According to PBE0-D3(BJ)//ωB97X-D3(BJ), the gas-phase ion-pair formation e⁻ + Ti(NMe2) → Ti⁺ + NMe2⁻ + e⁻ (remark: not checked against measurements; a ground state's spin is unsure) has a 0 K thermochemical limit for the reaction of 9.12 eV.
According to r2SCAN-D4//ωB97X-D3(BJ), dissociative electron attachment to gas-phase CoI producing Co⁻ and I (remark: not checked against measurements; includes a large, rough spin-orbit shift) has a 0 K thermochemical limit for the reaction of 1.89 eV.
According to DFT-HSE06, B on Si's site next to a vacancy of Si in zinc-blende SiGe in F-43m (an ordered alloy, charge 0, spin 1/2, about Cs symmetry, nucleus: Si with 4 Ge at 2.40 to 2.41 Å, 2.41 Å from the atom with the most spin, mean of 2 alike) (remark: the isotropic part lacks core polarization) has an eigenvalue of A(²⁹Si) closest to zero of -5.17 MHz, a ²⁹Si A-tensor principal component of second-largest magnitude of -7.34 MHz and a ²⁹Si principal hyperfine coupling constant of largest magnitude of -19.9 MHz.
According to ωB97M-V/SMD//B3LYP-D4, the attack by water, facilitated by aqueous H2PO4⁻, that cleaves the Si–N linkage of a Si(NH2)2F-NHSiH3 cluster representing silicon nitride (microsolvated by 3 extra waters, 1 mol/L etchant, associative route, not the most favorable path found) (remark: this method missed its lab check; ωB97M-V's Si-N barriers are far below those from measured etch rates) has a ΔG‡(25 °C, largest rise from reactants or any earlier minimum) of 49.9 kJ/mol.
At the r2SCAN+rVV10 level, the polar Pca2₁ phase of ZrO2 with 3.12 cat.% Ca and compensating vacancies on 1.56% of O sites ((111) film with εxx = εyy = +1% in the film plane, one quasirandom Zr31CaO63 supercell, monodomain, index 1 for the long axis, index 3 for the polarization direction relative to fluorite) shows a frozen-ion piezoelectric constant e33 of 0.61 C/m², an e33 (internal-strain contribution) of -1.95 C/m² and an elastic stiffness coefficient C33, clamped-ion contribution of 407 GPa.
At the r2SCAN+rVV10 level, HfCp2Me2 adsorbed on amorphous SiO2 with 4.1 OH per nm² (coverage 0.69 × 10¹⁴ cm⁻², molecular state) (remark: one small patch, and a learned potential made the glass; the surface is metastable, as it has a lower form) shows an adsorption-induced deformation energy of the surface of 0.10 eV, an E(adsorbate in adsorbed geometry) − E(relaxed free adsorbate) of 0.08 eV, an adsorbate-surface interaction energy E_int at the adsorbed geometry of -1.35 eV and a change in nonlocal dispersion energy on adsorption of -0.66 eV.
At the CCSD(T)//PBE0-D3(BJ) level, the gas-phase reaction CH3C(NH)NH2 → CH3CN + NH3 (remark: not checked against measurements) shows a ΔH_298K of reaction of 21.7 kJ/mol.
According to optB86b-vdW, a 4-layer-thick MoSe2 film with an AbA–CaC–AcA–CaC stacking pattern (anion positions in capital letters, lowest atomic plane first) (remark: not checked against measurements) has an interplanar spacing across the van der Waals gap between layers 1 and 2 from the bottom of 3.167 Å, an interplanar spacing across the van der Waals gap between layers 2 and 3 from the bottom of 3.175 Å and an interplanar spacing across the van der Waals gap between layers 3 and 4 from the bottom of 3.173 Å.
According to DD-r2SCAN, Li on Zn's site next to a vacancy of In in InGaZnO4 in P2/m (with its cations ordered, on the In site with 6 O neighbours at a mean 2.19 Å, net spin 2 μB at charge -2 and 1 μB at charge -3) (remark: one charge is never the lowest (negative U); the pair isn't bound at some charges; such barriers missed their lab check, and real ones can be far lower) has a ΔEb for electron capture, q = -2 (classical, from potential energy curves along the configuration coordinate) of 0.08 eV, an electron capture barrier from Marcus theory (initial charge state -2) of 0.10 eV and a non-radiative hole-capture barrier by Marcus theory, starting from charge state -3 of 0.16 eV.
At the spin-polarized r2SCAN+rVV10 on geometries relaxed without spin level, a short-circuited Pt(111)/wurtzite ZnO(0001)/Pt(111) capacitor (8 cation layers thick, fcc Pt strained to match the film, abrupt interfaces, single domain) (remark: the same calculation in r2SCAN+rVV10 missed its lab check; carriers spilled into the film in r2SCAN+rVV10, so barriers and fields reflect a pinned band edge, not the interface; includes any change in the interface's bonding) shows a ΔφBn on switching P from pointing toward the electrode to pointing away from it of -0.64 eV.
According to ωB97X-D3(BJ), the homogeneous gas reaction TaI5 + SiH3 → TaI4 + SiH3I (abstraction route) has a ΔS of reaction at 1 bar and 298 K of 21.2 J/(mol K) and a zero-point energy correction to the reaction enthalpy of 9.0 kJ/mol.
At the r2SCAN+rVV10 level, NH2 adsorbed on bare CoSi2(111), ending in a Si-Co-Si trilayer (coverage 0.91 per nm², intact) (remark: not checked against measurements) shows an E_ads (negative for stable adsorption) of -3.67 eV.